First-principles data

[binary-encounter-Bethe (BEB) theory on G0W0 levels//ωB97X-D3(BJ)] gaseous Hf(NMe2)3(OMe), name: tris(dimethylamido)(methoxo)hafnium (remark: not checked against measurements): maximum total electron-impact ionization cross section = 36.6 Å², energy of the electron-impact ionisation cross-section maximum = 74 eV
[binary-encounter-Bethe (BEB) theory on Hartree-Fock orbitals with an ωB97M-V threshold] gaseous InMe2(OiPr), name: isopropoxodimethylindium (remark: this method missed its lab check): maximum total electron-impact ionization cross section = 20.0 Å²
[binary-encounter-Bethe (BEB) theory on G0W0 levels//ωB97X-D3(BJ)] gaseous Si(OMe)3(OPh), name: trimethoxy(phenoxy)silane (remark: this method missed its lab check): maximum total electron-impact ionization cross section = 32.2 Å²
[binary-encounter-Bethe (BEB) theory on G0W0 levels//ωB97X-D3(BJ)] gaseous TaCl4(OMe), name: tetrachloro(methoxo)tantalum (remark: not checked against measurements): maximum total electron-impact ionization cross section = 22.6 Å², energy of the electron-impact ionisation cross-section maximum = 72 eV
[binary-encounter-Bethe (BEB) theory on G0W0 levels//ωB97X-D3(BJ)] gaseous Zn(CF3)2, name: bis(trifluoromethyl)zinc (remark: this method missed its lab check): maximum total electron-impact ionization cross section = 12.8 Å²
[binary-encounter-Bethe (BEB) theory on Hartree-Fock orbitals with an ωB97M-V threshold] gaseous PbI3, name: lead triiodide (remark: this method missed its lab check; too low, as an outer core shell is left out): maximum total electron-impact ionization cross section = 19.5 Å²
[binary-encounter-Bethe (BEB) theory on G0W0 levels//ωB97X-D3(BJ)] gaseous SnMe2I, name: iododimethyltin (remark: this method missed its lab check): maximum total electron-impact ionization cross section = 16.9 Å²
[binary-encounter-Bethe (BEB) theory on G0W0 levels//ωB97X-D3(BJ)] gaseous VO(NH2), name: amidooxovanadium (remark: not checked against measurements): maximum total electron-impact ionization cross section = 9.06 Å², energy of the electron-impact ionisation cross-section maximum = 84 eV
[binary-encounter-Bethe (BEB) theory on G0W0 levels//ωB97X-D3(BJ)] gaseous BiBr, name: bismuth monobromide (remark: this method missed its lab check): maximum total electron-impact ionization cross section = 9.98 Å²
[binary-encounter-Bethe (BEB) theory on G0W0 levels//ωB97X-D3(BJ)] gaseous LaBr3, name: lanthanum tribromide (remark: not checked against measurements): maximum total electron-impact ionization cross section = 18.7 Å², energy of the electron-impact ionisation cross-section maximum = 60 eV
[binary-encounter-Bethe (BEB) theory on G0W0 levels//ωB97X-D3(BJ)] gaseous TaF3, name: tantalum trifluoride (remark: not checked against measurements): maximum total electron-impact ionization cross section = 8.19 Å², energy of the electron-impact ionisation cross-section maximum = 95 eV
[binary-encounter-Bethe (BEB) theory on Hartree-Fock orbitals with an ωB97M-V threshold] gaseous Te(NEt2)(OH), name: (diethylamido)(hydroxo)tellurium (remark: this method missed its lab check): maximum total electron-impact ionization cross section = 19.1 Å²
[binary-encounter-Bethe (BEB) theory on Hartree-Fock orbitals with an ωB97M-V threshold] gaseous SbH2(NiPr2), name: (diisopropylamido)dihydridoantimony (remark: this method missed its lab check): maximum total electron-impact ionization cross section = 23.4 Å²
[binary-encounter-Bethe (BEB) theory on G0W0 levels//ωB97X-D3(BJ)] gaseous ZrCl2(NMe2)2, name: dichlorobis(dimethylamido)zirconium (remark: not checked against measurements): maximum total electron-impact ionization cross section = 28.5 Å², energy of the electron-impact ionisation cross-section maximum = 72 eV
[binary-encounter-Bethe (BEB) theory on Hartree-Fock orbitals with an ωB97M-V threshold] gaseous BCl2(hfac), name: dichloro(hexafluoroacetylacetonato)borane (remark: this method missed its lab check): maximum total electron-impact ionization cross section = 21.3 Å²
[binary-encounter-Bethe (BEB) theory on Hartree-Fock orbitals with an ωB97M-V threshold] gaseous SiHBrI2, name: bromodiiodosilane (remark: this method missed its lab check): maximum total electron-impact ionization cross section = 17.1 Å²